Calculations on a (101) film of Ti3RuZn2 (thickness ≈ 9 Å, indexed as {310} in the underlying cubic cell, Nb substituted for the outermost Ti) with GGA-PBEsol yield a near-Fermi-level density of states (DOS, window half-width ≈ 0.2 eV) of 0.810 states/eV per atom, a DOS spin polarization near E_F of -4.28 % and a maximum atom-resolved spin moment of 0.503 Bohr magnetons.
With MACE-MPA-0 (machine-learned potential), we obtain for Ta2RuPt (I4/mmm) a Hill shear modulus of 82.32 GPa, a VRH-averaged elastic modulus E of 222.4 GPa, an elastic stiffness constant C11 of 308.4 GPa, an elastic stiffness constant C12 of 235.8 GPa, an elastic stiffness constant C13 of 189.7 GPa and an elastic stiffness constant C33 of 393.9 GPa.
Calculations on Sr2Bi2NiTe2O12 (R-3) with GGA-PBEsol yield a formation energy from the elements of -1.6 eV atom⁻¹.
With HSE, we obtain for Mg3Nb2O7F (P1) (close pair) (remark: doubtful: it includes the strain energy of another functional's geometry) a pair binding energy (negative = bound) of 0.086 eV.
With LDA, we obtain for the CsKS(100) surface (P4/nmm) (7.6 Å thin film) (remark: doubtful: it includes the strain energy of another functional's geometry) a γ_surf of 0.3 J m-2.
With r²SCAN, we obtain for Sn at the Bi position (site 1 of 2) in AuBi2As (R3m) (25% Sn substitution) a near-Fermi-level density of states (DOS, window half-width ≈ 0.4 eV) of 0.418 states/eV per atom.
With r²SCAN, we obtain for Ta3Nb3Ga2N2 (Cm) an average distance between Ta and its 2 nearest neighbours of 2.149 Å and an average distance between Nb and its 2 nearest neighbours of 2.224 Å.
Calculations on Ba2Au6ZnGa (R-3m) with GGA-PBEsol yield a lowest ω_opt(Γ) (< 0 if imaginary) of 28.05 cm^-1.
Calculations on the UWC2(010) surface (Pnma) (8.0 Å thin film) with PBEsol+SOC yield a near-Fermi-level density of states (DOS, window half-width ≈ 0.2 eV) of 1.603 states/eV per atom.
With r2SCAN+SOC, we obtain for the SrZn2F6(010) surface (C2/m) (4.0 Å thin film) a calculated electronic band gap of 5.3 eV.
Calculations on a neutral Ba-site vacancy in BaYPt2P2 (P-3m1) (24-atom simulation cell, with respect to the elemental phases) with mBEEF (remark: doubtful: it includes the strain energy of another functional's geometry) yield a formation enthalpy of 3.7 eV.
Calculations on a neutral Si-site vacancy in MgRh2Si (Cmcm) (24-atom simulation cell, with respect to the elemental phases) with PET-OMAD-S (machine-learned potential) yield a formation enthalpy of 3.7 eV.
Calculations on the Ba3Au2Ge4(110) surface (C2/m) (8.3 Å thin film) with r2SCAN+SOC (remark: doubtful: it includes the strain energy of another functional's geometry) yield a γ_surf of 0.7 J m-2.
With HSE, we obtain for IrCo2Ga (F-43m) (remark: doubtful: it includes the strain energy of another functional's geometry) a formation energy from the elements of -0.3 eV atom⁻¹.
With vdW-DF-cx, we obtain for Al substituting for Mg in CaMgGa2 (P4/mmm) (1 in 8) a near-Fermi-level density of states (DOS, window half-width ≈ 0.4 eV) of 0.344 states/eV per atom.
With r2SCAN+rVV10, we obtain for Mn at the Cu position in Mg2CuInS4 (I-42m) (substitution level 1/4) (remark: doubtful: the moment doesn't fit the electron count, so bands are partly filled on this k-mesh) a total spin magnetic moment of the cell of 4.512 Bohr magnetons and a maximum atom-resolved spin moment of 4.203 Bohr magnetons.